First-principles data

HSE06 predicts that the (001) surface of Mg5Ga2 (space group C2/c) (6.8 Å film) (remark: doubtful: it includes the strain energy of another functional's geometry) has a surface energy of 0.77 J/m².